Within r2SCAN+D3(BJ), InTe in C2/m is found to have a cell length a of 18.41 angstrom, a b-axis lattice constant of 4.323 angstrom and a unit-cell edge length c of 11.05 angstrom.
Within r²SCAN, the (11-20) surface of Pd2Ga2Al in P-3m1, trigonal (t_film = 8.4 Å) is found to have a surface energy σ of 1.2 J/m2.
Pb2CdSnTe4 in P4mm, tetragonal was studied in r2SCAN+SOC, where its DOS near EF (about ±0.4 eV) equals 0.133 states/eV per atom.
Within HISS, the (11-20) surface of In3Ga2As4Sb in R3m (8.5 Å film) is found to have a CBM depth below vacuum of 3.7 eV.